Computed values

Compound & Space group & System & Functional & Remark & Result \\
\hline
α-Al$_{2}$O$_{3}$ & - & N-Cl pair ($\mathrm{N_{O}}$–$\mathrm{Cl_{O}}$), charge 0, atom: Cl with 4 Al at 2.10 to 2.28 Å, 1 N at 2.67 Å and 5 O at 2.69 to 2.73 Å, part of the defect & HSE06 ΔSCF on r2SCAN geometries & such values missed their lab check, which had only other elements & core-level Cl 2p binding-energy shift (relative to Cl on O's site at charge +1) -0.70 eV \\
4H-SiC & P63mc & Cl on C's site next to a vacancy of Si, 4H polytype, charge -1, on the Si site with 4 C at 1.88 to 1.89 Å and the C site with 4 Si at 1.88 to 1.90 Å, atom: Cl with 3 Si at 2.26 to 2.30 Å, part of the defect & PBEsol ΔSCF on r2SCAN geometries & such values missed their lab check, which had only other elements & core-level Cl 2p binding-energy shift (relative to Cl on C's site at charge +3) -2.17 eV \\
2H-WSe$_{2}$ & P6$_{3}$/mmc & O-Cl pair ($\mathrm{O_{Se}}$–$\mathrm{Cl_{Se}}$), 2H polytype, at the measured lattice, charge +1, atom: Cl with 3 W at 2.49 Å and 1 O at 2.72 Å, part of the defect & PBEsol ΔSCF on r2SCAN geometries & such values missed their lab check, which had only other elements & core-level Cl 2p binding-energy shift (relative to Cl on Se's site at charge +1) -0.16 eV \\
monoclinic ZrO$_{2}$ & - & Cl replacing O, charge -1, on the O site with 3 Zr at 2.05 to 2.16 Å, atom: Cl with 4 Zr at 2.44 to 3.18 Å and 9 O at 2.64 to 3.10 Å, part of the defect & HSE06 ΔSCF on r2SCAN geometries & such values missed their lab check, which had only other elements & core-level Cl 2p binding-energy shift (relative to Cl on O's site at charge +1) -0.63 eV \\